DFT results

Formula; Space group; System; Functional; Calculated band gap E_g [eV]
Ga3YN4; Pmm2; -; PBEsol; 1.37
PtRuMoW; Ama2; constrained to the NbMoRuPt lattice; PBEsol; 0.00